DFT (LDA) gives Mg2Pb6TeSSe6 (I4mm, no. 107) a calculated bandgap energy of 0.26 eV.
DFT (PBEsol) predicts that V2SiAs2S2 (P-6m2, no. 187) has a DOS near EF (about ±0.2 eV) of 0.602 states/eV per atom.
r2SCAN+rVV10 gives RbMnSb (P4/nmm) (on the lattice of RbMnBi) a total magnetic moment per atom of 0.00 Bohr magnetons per atom.
DFT (r2SCAN) gives Cd3Mg3S4Se2 (C2/m) (remark: doubtful) an electron effective mass m* of 0.28 mₑ.
RPA@PBEsol predicts that Ni2PtAl5 (I4/mmm, no. 139) (remark: doubtful: it includes the strain energy of another functional's geometry) has a formation energy per atom of -0.55 eV per atom.
hybrid DFT (HSE06) predicts that In4Sn4Bi3Sb (P-43m) (at 0.5 GPa) (remark: doubtful) has a DOS near EF (about ±0.4 eV) of 0.230 states/eV per atom.
hybrid DFT (HSE06) predicts that Ga2Ru8TaZr5 (P2/m, no. 10) has a DOS near EF (about ±0.4 eV) of 0.224 states/eV per atom.
hybrid DFT (HSE06) gives In2ScKBr6 (R3, no. 146) (R3 order with 70% unlike pairs) a crystal density of 3.519 g/cm3, a mean nearest-neighbour (NN) spacing of 2.844 angstrom, a lattice parameter along the a axis of 8.009 angstrom and a unit-cell edge length c of 40.42 angstrom.
DFT (PBEsol) predicts that double perovskite Sr2AlTaO6 (Fm-3m) has an onset energy of strong light absorption (abs. coeff. 10/μm) of 4.417 eV, a R at 589 nm of 13.78 %, a refractive index at a wavelength of 589 nm of 2.181, an absorption index k at 589 nm of 0.000 and a refractive index at a wavelength of 193 nm of 2.005.
hybrid DFT (HSE06) gives InHf2Te4 (P2/m, no. 10) (+1% uniaxial strain along [010]) a calculated bandgap energy of 0.00 eV.
OFR2 predicts that Rh2UGe2 (I4/mmm, no. 139) (+0.8% uniaxial strain along [100]) has a total magnetic moment per atom of 0.00 Bohr magnetons per atom.
rev-vdW-DF2 gives Mo3SnS7Te (P3m1, no. 156) (+4.5% shear strain between [1-100] and [0001]) an energy relative to the unstrained structure of 0.911 meV per atom and a shear stress component of 0.408 GPa.
r2SCAN+rVV10 predicts that Al4AuCo3 (P3m1, no. 156) has an elastic modulus C13 of 80.63 GPa, an elastic modulus C33 of 250.5 GPa, an elastic modulus C44 of 47.36 GPa, a largest local magnetic moment (spin contribution) of 1.831 μB, a νH of 0.363 and a polycrystalline P-wave velocity of 5.097 km s⁻¹.
DFT (r2SCAN) predicts that AgNiB2F8 (P-3m1, no. 164) has a formation energy per atom of -2.36 eV per atom.
DFT (PBEsol) predicts that VSiGe (P3112, no. 151) has a formation energy per atom of -0.40 eV per atom.
HISS predicts that NiAg2GeSe4 (I-4, no. 82) (spins alternating (001) planes) has a volume per atom of 24.5 Å³/atom.